{"compound": "half-Heusler NiMnSb", "system": "point defect Sb_Ni^0, 24-atom cell, from the pure elements", "method": "PET-OMat-S (machine-learned potential)", "defect formation enthalpy ΔHf [eV]": 3.67}
{"compound": "CoCuAl", "space_group": "P21/m", "system": "(100) surface, 15.4 Å film", "method": "HSE03", "remark": "doubtful: it includes the strain energy of another functional's geometry", "surface formation energy [J m-2]": 1.73}
{"compound": "triclinic Ta5Pd", "space_group": "#2", "method": "r2SCAN+SOC", "average volume per atom [Å^3/atom]": 17.5}
{"compound": "YCu2As2", "space_group": "P-3m1", "system": "(11-20) surface, 4.0 Å film", "method": "r2SCAN+SOC", "remark": "doubtful: it includes the strain energy of another functional's geometry", "surface formation energy [J m-2]": 0.86}
{"compound": "(101) tetragonal Mg5PdAg4 surface", "space_group": "#123", "system": "12.7 Å film", "method": "r2SCAN", "mean nearest-neighbour distance [Å]": 2.775, "geometric slab thickness excluding atomic radii [Å]": 11.94, "shortest interatomic distance [Å]": 2.621}
{"compound": "cubic CsRbMnI6", "space_group": "#216", "method": "PBEsol+U+SOC", "remark": "doubtful: it includes the strain energy of another functional's geometry", "enthalpy of mixing ΔH_mix from the Fm-3m end members Rb2MnI6 and Cs2MnI6 [meV atom⁻¹]": 0.230}
{"compound": "(10-10) rhombohedral NiGaF6 surface", "space_group": "#148", "system": "7.1 Å film", "method": "HSE06", "max. atomic spin moment ms [Bohr magnetons]": 2.187}
{"compound": "monoclinic MgZn5STe3Se2", "space_group": "#6", "method": "SevenNet-l3i5+D3(BJ) (machine-learned potential)", "arithmetic mean of the Voigt and Reuss shear moduli [GPa]": 17.74, "Hill Young's modulus EH [GPa]": 48.18, "frequency of the highest optical mode at Γ in the computed cell [cm⁻¹]": 326.5, "enthalpy of mixing ΔH_mix from the Pm end members MgZn5SSe5 and MgZn5STe5 [meV atom⁻¹]": 15.54, "isotropic Poisson ratio (VRH)": 0.358, "longitudinal wave velocity of the polycrystalline aggregate [km/s]": 3.992}
{"compound": "orthorhombic CaScCuS2Te", "space_group": "#63", "system": "point defect Cu_i^0, 36-atom cell, from the pure elements", "method": "LDA", "remark": "doubtful: it includes the strain energy of another functional's geometry", "defect formation enthalpy ΔHf [eV]": 0.92}
{"compound": "rhombohedral ScCl", "space_group": "#166", "method": "rev-vdW-DF2", "electronic density of states near the Fermi level (within about 0.2 eV) [states/eV per atom]": 1.792, "average electron speed at the Fermi level [10⁵ m/s]": 0.931}
{"compound": "MoRh3Zn2", "space_group": "P4/mmm", "system": "(101) surface, 10.9 Å film", "method": "PBEsol", "electronic density of states near the Fermi level (within about 0.2 eV) [states/eV per atom]": 0.732}
{"compound": "orthorhombic Mn3Fe6Pt2Pd", "space_group": "#25", "system": "point defect Ir_Pt (next to 6 Fe, 6 Mn, 1 Pd and 1 Pt), 1 in 4", "method": "r2SCAN", "substitution energy [eV]": 0.61}
{"compound": "monoclinic CdHg4As2I4", "space_group": "#4", "system": "point defect As_Hg^0 (site 3 of 4), 44-atom cell, from the pure elements", "method": "LDA", "remark": "doubtful: it includes the strain energy of another functional's geometry", "defect formation enthalpy ΔHf [eV]": 1.50}
{"compound": "tetragonal Ca3Cu4Ga4", "space_group": "#121", "system": "point defect Al_Ga, 1 in 12", "method": "r2SCAN", "cell parameter a [Å]": 7.495, "c-axis lattice parameter [Å]": 7.448, "mean distance between the dopant and its 4 nearest neighbours [Å]": 2.463, "change in cell volume per atom [%]": 0.203}
{"compound": "Ba2TaS2Se2", "space_group": "I4/mmm", "system": "(100) surface, 11.9 Å film", "method": "HSEsol", "electron work function [eV]": 3.33}
{"compound": "HfSe3", "space_group": "P21/m", "method": "HSE06+D3(BJ)", "theoretical largest spacing between adjacent energy levels near the Fermi level [eV]": 0.987, "theoretical ε(lowest unoccupied) − ε(highest occupied) [eV]": 0.987, "measured": "optical gap 1.02 eV (ZrSe3 type, diffuse reflectance spectroscopy)"}
{"compound": "(110) cubic MgZrRhZn surface", "space_group": "#216", "system": "9.1 Å film", "method": "WC", "remark": "doubtful: it includes the strain energy of another functional's geometry", "surface formation energy [J m-2]": 1.55}
{"compound": "rhombohedral Ga4Al2BP7", "space_group": "#160", "system": "point defect Cd_Ga (site 4 of 4), 1 in 16", "method": "PET-OMat-S (machine-learned potential)", "substitution energy [eV]": 1.61}
{"compound": "(101) tetragonal BaYCo4P4 surface", "space_group": "#123", "system": "3.5 Å film", "method": "PBEsol+SOC", "remark": "doubtful", "net spin moment [μ_B/atom]": 0.25}
{"compound": "(110) orthorhombic MnGaB surface", "space_group": "#65", "system": "5.5 Å film", "method": "HSE06", "net spin moment [μ_B/atom]": 0.50}
{"compound": "(101) tetragonal Ni4Au3 surface", "space_group": "#139", "system": "8.2 Å film", "method": "PBEsol", "electron work function [eV]": 4.93}
{"compound": "Ir8Rh", "space_group": "I4/mmm", "system": "(100) surface, 12.2 Å film", "method": "r2SCAN", "mean nearest-neighbour distance [Å]": 2.632, "geometric slab thickness excluding atomic radii [Å]": 10.60, "shortest interatomic distance [Å]": 2.589}
{"compound": "trigonal Hf2ZrC2N", "space_group": "#164", "method": "r2SCAN+SOC", "remark": "doubtful: it includes the strain energy of another functional's geometry", "ΔEf [eV per atom]": -1.43}
{"compound": "tetragonal Zr2Si", "space_group": "#140", "system": "point defect Ni_Zr, 1 in 16", "method": "HSEsol", "electronic density of states near the Fermi level (within about 0.4 eV) [states/eV per atom]": 0.475}